compound  space group  method  AMSET input high-frequency relative permittivity
La2OSe2  P21/c  perturbation theory (r2SCAN)  6.4